DFT results

Boltzmann equation in r2SCAN+U+rVV10, with Ba's mass set to 40 run on 2H-BaNiO3 (space group P63/mmc), temperature: 300, mass of: Ba, mass: 40.0 finished: coherence fraction κC/κL at 300 K (r2SCAN+U, BTE, one element's mass changed) = 3.02 %, four-phonon scattering fraction for heat-carrying phonons at 300 K (BTE, r2SCAN+U, one element's mass changed) = 16.6 %, κ-weighted median phonon MFP at 300 K with mass substitution on one element (Boltzmann transport, r2SCAN with Hubbard U) = 17.2 nm, a-axis phonon thermal conductivity κph at T = 300 K (Boltzmann transport, r2SCAN with Hubbard U, one element's mass artificially changed) = 4.12 W/m-K, lattice thermal conductivity along the b axis at 300 K (BTE, r2SCAN+U) with the atomic mass of one element modified = 4.12 W/m-K, r²SCAN+U Boltzmann transport lattice thermal conductivity κ_lat along c at 300 K with one element assigned a different mass = 32.37 W/m-K